Crystal, Symmetry, Case, Functional, Remark, Result, experiment
In4Cu5Ni3, "P6_3/mmc, hexagonal", -, DFT-PBE, -, unit cell dimension a 5.049 angstrom; unit cell dimension c 16.08 angstrom, -
Ti4Mn2Ag3O13, C2/m, -, PBE+U, -, unit cell dimension a 14.70 angstrom; unit cell dimension b 3.841 angstrom; unit cell dimension c 9.540 angstrom; conventional unit-cell parameter β 102.8 °, -
V2TaHfSi4, "Pmmm, orthorhombic", -, DFT-PBE, -, unit cell dimension a 3.517 angstrom; unit cell dimension b 4.484 angstrom; unit cell dimension c 7.580 angstrom; mass density 7.969 g/cc; mean nearest-neighbor separation 2.574 angstrom, -
Ti2NbHfSi4, "Pmm2, orthorhombic", under 3 GPa, DFT-PBE, -, unit cell dimension a 3.645 angstrom; unit cell dimension b 7.569 angstrom; unit cell dimension c 4.463 angstrom; mass density 6.467 g/cc; mean nearest-neighbor separation 2.615 angstrom; d_min(Ti–first shell) 2.605 angstrom, -
NbPtSi, F-43m, at 16 GPa, DFT-PBE, -, unit cell dimension a 5.850 angstrom; mass density 10.49 g/cc; mean nearest-neighbor separation 2.533 angstrom; mean Nb-site bond distance (CN = 4) 2.533 angstrom, -
ordered InGa0.5Al0.5O3, "P-6m2, hexagonal", -, DFT-PBEsol, -, unit cell dimension a 3.289 angstrom; unit cell dimension c 11.96 angstrom; mass density 6.258 g/cc; mean nearest-neighbor separation 1.963 angstrom, -
VAlAs2Br2, "I-4m2, tetragonal", "biaxial ε_∥ = +3%, (001) plane", DFT-PBEsol, doubtful, unit cell dimension a 5.119 angstrom; unit cell dimension c 10.51 angstrom; mass density 4.672 g/cc; mean nearest-neighbor separation 2.528 angstrom; d_min(V–first shell) 2.541 angstrom; d_max from V to its first coordination shell 2.562 angstrom, -
Al2In4P5Sb, "Pm, monoclinic", uniaxial strain ε = -3% along [001], DFT-PBEsol, -, unit cell dimension a 7.227 angstrom; unit cell dimension b 4.153 angstrom; unit cell dimension c 9.801 angstrom; mass density 4.459 g/cc; mean nearest-neighbor separation 2.449 angstrom; d_min(Sb–first shell) 2.610 angstrom, -
NaMoO2, R-3m, -, DFT-r2SCAN, -, unit cell dimension a 2.836 angstrom; unit cell dimension c 17.69 angstrom; mass density 6.100 g/cc; mean nearest-neighbor separation 2.167 angstrom, "a = 2.92, c = 17.12 Å (α-NaFeO2 type)"
ordered Mg0.25Zn0.75O, "P3m1, trigonal", "biaxial ε_∥ = -2.4%, (0001) plane", DFT-PBEsol, -, unit cell dimension a 3.173 angstrom; unit cell dimension c 21.23 angstrom; mass density 5.102 g/cc; mean nearest-neighbor separation 1.957 angstrom; d_min(O–first shell) 1.941 angstrom; d_max from O to its first coordination shell 1.970 angstrom, -
PdHfSe4, "P2/m, monoclinic", "biaxial ε_∥ = +1.5%, (100) plane", rev-vdW-DF2, -, unit cell dimension a 5.778 angstrom; unit cell dimension b 3.809 angstrom; unit cell dimension c 6.260 angstrom; mass density 7.243 g/cc; mean nearest-neighbor separation 2.595 angstrom; d_min(Pd–first shell) 2.558 angstrom, -
Ta2Nb2AsBi3, C2, +2% biaxial strain in the (001) plane, DFT (LDA), -, unit cell dimension a 5.322 angstrom; unit cell dimension b 12.45 angstrom; unit cell dimension c 5.161 angstrom; mass density 12.14 g/cc; mean nearest-neighbor separation 2.721 angstrom; d_min(Bi–first shell) 2.778 angstrom, -
ordered Sc0.4In0.2Ga0.4N, "R-3m, rhombohedral", "biaxial ε_∥ = +2.25%, (0001) plane", DFT-PBE, -, unit cell dimension a 3.234 angstrom; unit cell dimension c 38.02 angstrom; mass density 5.992 g/cc; mean nearest-neighbor separation 2.237 angstrom; d_min(In–first shell) 2.344 angstrom; d_max from In to its first coordination shell 2.344 angstrom, -
WGeSi, "Pm, monoclinic", "biaxial ε_∥ = -2%, (001) plane", DFT-PBE, -, unit cell dimension a 4.564 angstrom; unit cell dimension b 4.558 angstrom; unit cell dimension c 8.130 angstrom; mass density 11.17 g/cc; mean nearest-neighbor separation 2.612 angstrom; d_min(Ge–first shell) 2.611 angstrom, -
MoSnSe4, "P-6m2, hexagonal", "biaxial ε_∥ = -1%, (0001) plane", rev-vdW-DF2, -, unit cell dimension a 3.487 angstrom; unit cell dimension c 12.97 angstrom; mass density 6.454 g/cc; mean nearest-neighbor separation 2.653 angstrom; d_min(Sn–first shell) 2.724 angstrom; d_max from Sn to its first coordination shell 2.724 angstrom, -
V2Fe7Pb4O17, P1, -, PBE+U, -, unit cell dimension a 6.186 angstrom; unit cell dimension b 6.260 angstrom; unit cell dimension c 12.04 angstrom, -